* In₅Sn₆ (C2/m), (110) face, 5.4 Å thick film: DFT-PBEsol work function φ 4.22 eV
* IrRhZn4Si2 (P-6m2), (11-20) surface, 8.1 Å film: DFT-r2SCAN (remark: doubtful: the cells may differ in a second way, such as a distortion that only some of them made, so their differences needn't come from the stated change) work function φ 4.88 eV
* SrSn2Ge2 (P-3m1), (10-11) surface, 10.6 Å film: DFT-r2SCAN work function φ 3.96 eV
* Ti₂HfMoC₄ (C2/m), (010) face, 7.7 Å thick film: mBEEF work function φ 3.85 eV